{"compound": "YbRu₂Si₂", "system": "thin film exposing the (100) face, film thickness ~8 Å", "method": "DFT (PBEsol)", "work function φ [eV]": 4.37}
{"compound": "Ni₂Si (dinickel silicide)", "space_group": "No. 59", "method": "DFT (PBEsol)", "average DOS within approximately ±0.4 eV of the Fermi level [states/eV per atom]": 0.464}
{"compound": "ThCdNAs", "space_group": "R-3m", "system": "neutral Cd-on-Th antisite, 32-atom cell", "method": "r²SCAN+rVV10", "remark": "doubtful", "calculated widest DOS gap near the Fermi level EF [eV]": 0.621}
{"compound": "Rh₂Pd", "space_group": "No. 164", "system": "Zn_{Pd} defect, 1/9 substitution", "method": "DFT (PBEsol)", "average DOS within approximately ±0.4 eV of the Fermi level [states/eV per atom]": 1.441}
{"compound": "YCu₄Zn₂(101) slab", "space_group": "No. 139", "system": "film thickness 11.6 Å", "method": "DFT (r2SCAN)", "⟨dNN⟩ [angstrom]": 2.485, "slab thickness d between the centres of the outermost atoms [angstrom]": 9.956, "smallest interatomic separation [angstrom]": 2.368}
{"compound": "MoRu₂Si(110) slab", "space_group": "No. 123", "system": "film thickness 4.0 Å", "method": "DFT (PBEsol)", "work function φ [eV]": 4.80}
{"compound": "Co₂AgCu(100) slab", "space_group": "No. 139", "system": "film thickness 8.9 Å", "method": "HISS", "remark": "doubtful: it includes the strain energy of another functional's geometry", "surface energy σ [J m⁻²]": 0.83}
{"compound": "Ni₅InSn₂", "space_group": "No. 65", "method": "hybrid DFT (HSE06)", "calculated band gap [eV]": 0.00}
{"compound": "ScCu₆O₈", "space_group": "No. 225", "system": "neutral V_{Cu} defect, simulation box of 30 atoms", "method": "HISS", "average DOS within approximately ±0.4 eV of the Fermi level [states/eV per atom]": 0.327}
{"compound": "Li3UO4", "space_group": "I4/mmm", "method": "DFT (r2SCAN)", "magnetic moment [Bohr magnetons per atom]": 0.12}
{"compound": "BaIn4Sb2", "space_group": "C2/m", "method": "DFT (PBEsol)", "average DOS within approximately ±0.4 eV of the Fermi level [states/eV per atom]": 0.344}
{"compound": "Ti2TaRu4Al", "space_group": "R3m", "system": "Nb substituting for Ta, 1 in 4", "method": "hybrid DFT (HSE06)", "energy of substitution [eV]": 0.38}
{"compound": "Cd₄ZnHgS₄Se₂", "space_group": "No. 8", "method": "hybrid DFT (HSE06)", "remark": "doubtful: it includes the strain energy of another functional's geometry", "ΔH_mix relative to Cd₂HgS₂Se (Cmc21) and Cd₂ZnS₂Se (Cmc21) [meV/atom]": 3.460}
{"compound": "CdSn₂O₂Br₂", "space_group": "No. 12", "system": "2D sheet, 2 layers thick", "method": "r²SCAN-L", "electron affinity (EA) [eV]": 3.48}
{"compound": "Zr12C6As2PSe3", "space_group": "P-62m", "method": "SevenNet-0 (machine-learned potential)", "Hill shear modulus [GPa]": 70.67, "E_Hill [GPa]": 182.8, "highest phonon frequency at q = 0 for the cell used in the calculation [cm^-1]": 425.9, "ΔH_mix relative to Zr₄C₂PSe (P6̄m2) and Zr₄C₂AsSe (P6̄m2) [meV/atom]": 1.933, "Poisson's ratio (Voigt–Reuss–Hill average)": 0.294, "aggregate compressional wave velocity VP [km/s]": 6.044}
{"compound": "Zr2TiGa2", "space_group": "C2/m", "system": "Ta substituting for Ti, 1 in 7", "method": "DFT (r2SCAN)", "unit-cell edge length a [angstrom]": 6.978, "b lattice parameter [angstrom]": 8.381, "unit cell dimension c [angstrom]": 3.923, "average distance from the dopant site to its 4 nearest neighbors [angstrom]": 2.594, "volumetric strain based on volume per atom [%]": 0.056}
{"compound": "B4NP2As", "space_group": "Cm", "system": "Si substituting for B (next to 3 As and 1 P), 1 in 16", "method": "HISS", "average DOS within approximately ±0.4 eV of the Fermi level [states/eV per atom]": 0.107}
{"compound": "CoCu₂Al₄(112̄0) slab", "space_group": "No. 166", "system": "film thickness 6.9 Å", "method": "r²SCAN+rVV10", "work function φ [eV]": 4.44}
{"compound": "KNaPdS₂(010) slab", "space_group": "No. 36", "system": "film thickness 16.5 Å", "method": "hybrid DFT (HSE06)", "surface energy σ [J m⁻²]": 0.51}
{"compound": "Ta5NbRu6", "space_group": "C2/m", "system": "neutral Ru vacancy (next to 2 Nb, 5 Ru and 6 Ta), 24-atom cell", "method": "DFT (PBEsol)", "average DOS within approximately ±0.4 eV of the Fermi level [states/eV per atom]": 0.697}
{"compound": "KGaPH", "space_group": "P3m1", "method": "r²SCAN+D3(BJ)-ATM", "ε∞ (isotropic average)": 5.871, "static refractive index n(0) averaged over directions": 2.423}
{"compound": "vacancy-ordered double perovskite cesium tin(IV) bromide", "space_group": "No. 225", "method": "DFT (PBEsol)", "atomic volume [A^3/atom]": 35.1}
{"compound": "HfTiIr₂Co₂Zn₂", "space_group": "No. 115", "system": "Mg_{Ti} defect, 1/4 substitution", "method": "DFT (r2SCAN)", "unit-cell edge length a [angstrom]": 4.271, "unit cell dimension c [angstrom]": 6.058, "average distance from the dopant site to its 8 nearest neighbors [angstrom]": 2.613, "volumetric strain based on volume per atom [%]": 0.188}
{"compound": "TaMoS2Se2", "space_group": "P2/m", "system": "sheet, 1 layer", "method": "r²SCAN+D3(BJ)", "cleavage energy [J m⁻²]": 0.45}
{"compound": "Ti₃Ru₂Sn₃", "space_group": "No. 189", "method": "DFT (r2SCAN)", "unit-cell edge length a [angstrom]": 7.289, "unit cell dimension c [angstrom]": 3.084, "ρ_calc [g/cm³]": 8.213, "⟨dNN⟩ [angstrom]": 2.730, "smallest interatomic separation [angstrom]": 2.706}
{"compound": "HfGa2-type TiAl₂", "system": "Mg_{Ti} defect, 5% Mg-doped", "method": "MS1", "average DOS within approximately ±0.4 eV of the Fermi level [states/eV per atom]": 0.417}
{"compound": "CoNi₃Si₈", "space_group": "No. 69", "method": "LAK", "average DOS within approximately ±0.4 eV of the Fermi level [states/eV per atom]": 0.139}
{"compound": "Ca₂Cu₄Si₃P", "space_group": "No. 99", "system": "Se_{P} defect, 1/4 substitution", "method": "hybrid DFT (HSE06)", "average DOS within approximately ±0.4 eV of the Fermi level [states/eV per atom]": 0.199}
{"compound": "Ba₃Ru₂O₇", "space_group": "No. 139", "method": "MACE-MPA-0 (machine-learned potential)", "elastic constant C44 [GPa]": 47.27, "Poisson's ratio (Voigt–Reuss–Hill average)": 0.316}
{"compound": "CsC8", "space_group": "P6/mmm", "system": "(10-10) surface, 12.9 Å film", "method": "DFT (PBEsol)", "⟨dNN⟩ [angstrom]": 1.624, "slab thickness d between the centres of the outermost atoms [angstrom]": 13.68, "smallest interatomic separation [angstrom]": 1.427}
{"compound": "Ta4NbW11", "space_group": "P-4m2", "method": "HISS", "average DOS within approximately ±0.4 eV of the Fermi level [states/eV per atom]": 0.422}
{"compound": "Sc₂CuAgO₄", "space_group": "No. 12", "method": "hybrid DFT (HSE06)", "calculated band gap [eV]": 3.64}